Crystal & Space group & Case & Method & Remark & Result \\
\hline
amorphous ternary oxide containing gallium and zinc in a mole ratio of 1 to 1 & - & O atom (neighbours Ga at 1.90 Å (which has 3 O), Zn at 1.98 Å (4 O), Zn at 2.08 Å (4 O), Zn at 2.09 Å (4 O); 3.1 Å from the defect) at an O vacancy (charge +1; the missing O was bonded to 2 Ga and 2 Zn; nearest metals Ga at 1.8 Å, Ga at 1.8 Å, Zn at 2.3 Å, Zn at 2.4 Å and Zn at 3.5 Å) & LAK on r²SCAN geometries & a learned potential made the glass; this form is never the stable one in HSE06 & s-like net spin within the atom's PAW radius 0.006 electrons; p-projected spin density integrated over the atomic PAW sphere 0.053 electrons \\
gas-phase dissociative electron attachment e⁻ + Ta(CH2Ph)Cl4 → Ta(CH2Ph)Cl3 + Cl⁻ & - & - & r²SCAN-D4//ωB97X-D3(BJ) & not checked against measurements & thermochemical reaction threshold ΔE(0 K) 0.31 eV \\
RhPb & P6/mmm & - & r²SCAN + spin-orbit coupling & not checked against measurements; the lattice has imaginary phonons at 295 K in one or more functionals & product of bulk resistivity and electron mean free path for current along a, with constant mean free path 56.0 ×10⁻¹⁶ Ω m²; resistivity–mean free path product for transport along c, constant-λ approximation 6.49 ×10⁻¹⁶ Ω m²; (ρ₀λ)_avg, average over transport directions, constant mean free path 15.8 ×10⁻¹⁶ Ω m² \\
originally bare m-HfO2(-111) slab with 10.7 S atoms/nm² substituted on O sites & - & reaction O(surface) + H2S(g) → S(surface) + H2O(g), surface unit cell of 1.31 nm² & r²SCAN+rVV10 & not checked against measurements; a rebuilt layer, which a real surface needn't reach & avg. reaction energy, zero to current coverage 0.54 eV; average ΔE of reaction over the coverage range from 6.9 per nm² to the present coverage 0.99 eV \\
AlMe2Cl adsorbed on bare rutile SnO2(110) & - & molecular adsorbate, areal density 0.78 nm⁻² & ωB97M-V//r²SCAN+rVV10 & not checked against measurements; depends on the slab's thickness; at best metastable, as a reacted form is lower in r2SCAN+rVV10 & adsorption energy with respect to 1/2 (AlMe2Cl)2(g) -2.36 eV \\
InGaZnO4 & P2/m & Sn on In's site next to interstitial O, Ga and Zn ordered in rows, charge +1, C1 symmetry, atom: the defect's O, with 1 O, 1 Ga and 1 In as neighbours & r²SCAN & the structure may be metastable in r2SCAN & single-atom spring constant k_max along the stiffest direction with all other atoms clamped 30.7 eV/Å²; intermediate principal value of the onsite force-constant tensor Φ_ii (all other atoms clamped) 20.2 eV/Å²; on-site force constant along the softest direction (all other atoms fixed) 2.30 eV/Å² \\
β-Si3N4(0001) with 6.0 NH2 and 6.0 NH per nm² & - & surface N atom (bonded to 2 H and 2 Si; donating 2 H bonds to N; 1.4 Å below the adsorbate-free surface's top heavy atom) beside the adsorbed product of the step N-H* + MoCl5 → N-MoCl4* + HCl, coverage 0.67 per nm² & HSE06 ΔSCF on r²SCAN+rVV10 geometries & its lab check passed, but had no case like this; the product may have lower forms & N 1s BE (vs. E_vac of the adsorbate-free surface, one-point calibration to experiment) 403.16 eV; N 1s binding energy shift relative to the substrate peak 2.73 eV \\
Si (silicon) & - & H_i–Ag_Si pair, charge -1, spin 1/2, about Cs symmetry, nucleus: Si with 3 Si at 2.32 to 2.36 Å and 1 Ag at 2.46 Å, with the most spin, mean of 2 alike & PBEsol on HSE06 geometries & not fully relaxed & spin density integrated over the atom's Voronoi cell 0.167 electrons \\